{"formula": "a-InGaO (In:Ga = 3:1)", "case": "O atom (bonded to 3 In and 1 Ga; 2.81 Å from the defect) at an O vacancy holding one H (charge +1; as H on metal; the missing O was bonded to 1 In and 2 Ga; nearest metals Ga at 1.8 Å, Ga at 2.2 Å, In at 2.3 Å, In at 3.2 Å and Ga at 3.2 Å)", "xc": "DFT-r2SCAN", "remark": "not checked against measurements; a learned potential made the glass; without the cell's charged background, about 0.2 eV higher per unit of positive charge; with the core hole its sign may differ", "initial-state O 1s core-level binding energy shift relative to the O average in the defect-free film [eV]": 0.79, "O 1s BE shift (initial state only, same atom, defective minus pristine) [eV]": 0.06}
{"formula": "wurtzite GaN with Y on 41.7% of the cation sites", "case": "stress-free, one quasi-random Ga28Y20N48 cell", "xc": "DFT-r2SCAN", "remark": "the same calculation in HSE06 missed its lab check", "calculated VBM–CBM gap (counting any defect levels) [eV]": 2.1}
{"formula": "HfO₂ (amorphous)", "case": "one H2 molecule, single-cell bottleneck in a ring containing 5 hafnium and 5 oxygen atoms, center-to-nearest-atom distance 0.88 Å in the pristine glass, closest approach 1.74 Å between H and O, evaluated at the transition state", "xc": "r2SCAN+rVV10", "remark": "a learned potential made the glass; bonds of the glass change; for the intact gas, which may also react with the glass", "highest harmonic frequency from the guest-only partial Hessian [cm⁻¹]": 3900, "2nd largest harmonic wavenumber of the guest species with the host immobilized [cm⁻¹]": 1440, "3rd highest harmonic eigenfrequency of the guest with the glass immobilised [cm⁻¹]": 1030, "4th highest guest harmonic frequency in the frozen-host approximation [cm⁻¹]": 630, "5th highest guest harmonic frequency in the frozen-host approximation [cm⁻¹]": 530}
{"formula": "bare W(110)", "case": "reaction [S]* + AlMe3 → Me* + [S]AlMe2* (AlMe3 = trimethylaluminium) at a full inhibitor layer of butanethiol (bound by BuSH → C4H9* + S* + ½ H2; 2.7 per nm²), 1.48 nm² cell, gas at 10 Pa", "xc": "transition-state theory on rev-vdW-DF2//r2SCAN+rVV10", "remark": "not checked against measurements; the product can fall back, so it assumes a further step that takes 1 s; with estimated vibrations", "base-10 logarithm of the per-site net rate in s⁻¹ at 150 °C, assuming no competing reactions": -17.5, "base-10 logarithm of the per-site net rate in s⁻¹ at 250 °C, assuming no competing reactions": -17.0, "base-10 logarithm of the per-site net rate in s⁻¹ at 350 °C, assuming no competing reactions": -16.7}
{"formula": "the reaction CH3CHCH* → CH3CCH* + H* on Si-terminated PtSi(011) (axes b < a < c)", "xc": "optB88-vdW//rev-vdW-DF2", "remark": "not checked against measurements", "energy of reaction with all species adsorbed separately [eV]": -0.01}
{"formula": "amorphous InGaZnO4 of low density (5.53 g/cm³)", "case": "In atom (bonded to 5 O; to 4 O without the defect; 2.98 Å from the defect) at interstitial H (charge -1; as a hydroxyl; nearest metals Ga at 2.6 Å, Ga at 2.7 Å, Zn at 2.8 Å, In at 2.9 Å and In at 3.0 Å)", "xc": "DFT-r2SCAN", "remark": "not checked against measurements; a learned potential made the glass; metals trap two of the electrons, and in HSE06 such forms are almost never as stable as charge +1; includes a lasting rearrangement of the glass; without the cell's charged background, about 0.2 eV higher per unit of positive charge; with the core hole its sign may differ", "initial-state In 1s core-level binding energy shift relative to the In average in the defect-free film [eV]": -0.23, "In 1s BE shift (initial state only, same atom, defective minus pristine) [eV]": -0.37}
{"formula": "Hf–N bond cleavage in Hf(OH)₃-NHHf(OH)₃ (a cluster model of an oxidized hafnium nitride surface) by OH⁻ in aqueous solution", "case": "3 extra explicit H2O, [etchant] = 1 M, hydrolysis pathway", "xc": "ωB97M-V/SMD//B3LYP-D4", "remark": "this method missed its lab check; the metal has fewer neighbors than in many solids, so may react far more easily than its film; the metal may hold too few waters; ωB97M-V's barriers on metals are below measured ones; forms with a further bridge, which can be much lower, were left out", "Δ‡G at 25 °C (greatest increase from the reactants or any preceding local minimum) [kJ mol⁻¹]": 47.5, "log10 of the reaction rate per bond in 1/s from the Eyring equation at 25 °C with 1 M etchant": 4.5}
{"formula": "TaI₅ + AlCl₂ → TaI₄ + AlCl₂I reaction with all species adsorbed on Al-terminated Al₃Ta(110)", "xc": "rev-vdW-DF2", "remark": "this method puts whole depositions too far uphill", "energy of reaction with all species adsorbed separately [eV]": -1.70}